With r2SCAN ΔSCF, we obtain for Mg on Hf's site next to a vacancy of O in monoclinic HfO2 (P21/c) (charge 0, on the O site with 3 Hf at 2.04 to 2.14 Å, atom: O with 2 Hf at 2.01 to 2.09 Å and 1 Mg at 2.05 Å, 2.1 Å from the defect) (remark: such values missed their lab check) an O 1s binding energy shift with respect to the corresponding site in the pristine bulk of -0.57 eV, an O 1s binding energy minus its site-averaged value in the defect-free lattice of -0.82 eV, an initial-state term of ΔEB(O 1s) (defective minus perfect crystal, same site) of -0.58 eV and a final-state contribution to the O 1s core-level shift relative to the same site in the perfect crystal of 0.01 eV.